{"compound": "B1 Fe6 Ge1 Si1", "space_group": "P-6", "method": "PBEsol+DMFT", "largest persistent d-electron local moment in the paramagnet [Bohr magnetons]": 1.512, "largest instantaneous d-shell moment m_inst [Bohr magnetons]": 2.136, "quasiparticle mass renormalization": 3.447}
{"compound": "S8 Sn1 Ta1 V2", "space_group": "P2/m", "system": "In atom occupying a vanadium lattice site (site 2 of 2), 1 out of 4", "method": "PBEsol+DMFT", "largest persistent d-electron local moment in the paramagnet [Bohr magnetons]": 1.910, "largest instantaneous d-shell moment m_inst [Bohr magnetons]": 2.356}
{"compound": "B2 CoFe", "system": "Zn atom occupying a Fe lattice site, 1 out of 16", "method": "PBEsol+DMFT", "largest persistent d-electron local moment in the paramagnet [Bohr magnetons]": 2.444, "largest instantaneous d-shell moment m_inst [Bohr magnetons]": 2.700}
{"compound": "F6 Pd1 Sn1", "space_group": "P-31c", "system": "Bi atom occupying a Pd lattice site, doped with 25% bismuth", "method": "PBEsol+DMFT", "largest persistent d-electron local moment in the paramagnet [Bohr magnetons]": 1.895, "largest instantaneous d-shell moment m_inst [Bohr magnetons]": 1.922}
{"compound": "C2 Fe7 In1", "space_group": "Fm-3m", "method": "PBEsol+DMFT", "largest persistent d-electron local moment in the paramagnet [Bohr magnetons]": 2.874, "largest instantaneous d-shell moment m_inst [Bohr magnetons]": 3.009}
{"compound": "Bi2 Mn1 S4", "space_group": "I4₁/amd", "system": "Cr atom occupying a Mn lattice site, 1 out of 4", "method": "PBEsol+DMFT", "largest persistent d-electron local moment in the paramagnet [Bohr magnetons]": 4.667, "largest instantaneous d-shell moment m_inst [Bohr magnetons]": 4.704}
{"compound": "Co3 Ru2", "system": "(100)-oriented film, slab thickness ca. 11 Å, Miller indices {211} referred to the underlying cubic lattice", "method": "PBEsol+DMFT", "largest persistent d-electron local moment in the paramagnet [Bohr magnetons]": 0.681, "largest instantaneous d-shell moment m_inst [Bohr magnetons]": 1.637, "quasiparticle mass renormalization": 1.739}
{"compound": "Al4 Co1 Pt1 Ru2", "space_group": "P4/mmm", "method": "PBEsol+DMFT", "largest persistent d-electron local moment in the paramagnet [Bohr magnetons]": 0.303, "largest instantaneous d-shell moment m_inst [Bohr magnetons]": 1.393}
{"compound": "L12 CrNi₃", "system": "Mn atom occupying a Cr lattice site, 1 out of 8", "method": "PBEsol+DMFT", "largest persistent d-electron local moment in the paramagnet [Bohr magnetons]": 3.564, "largest instantaneous d-shell moment m_inst [Bohr magnetons]": 3.712}
{"compound": "F3 Fe1 In1", "space_group": "Pm-3m", "system": "Pb atom occupying an In lattice site, 1 out of 8", "method": "PBEsol+DMFT", "largest persistent d-electron local moment in the paramagnet [Bohr magnetons]": 3.918, "largest instantaneous d-shell moment m_inst [Bohr magnetons]": 3.929}
{"compound": "cubic CaF₂", "system": "Pd atom occupying a Ca lattice site, 1 out of 8", "method": "PBEsol+DMFT", "largest persistent d-electron local moment in the paramagnet [Bohr magnetons]": 1.882, "largest instantaneous d-shell moment m_inst [Bohr magnetons]": 1.912}
{"compound": "Ba1 Co1 O8 S2", "space_group": "C2/m", "method": "PBEsol+DMFT", "largest persistent d-electron local moment in the paramagnet [Bohr magnetons]": 2.876, "largest instantaneous d-shell moment m_inst [Bohr magnetons]": 2.898}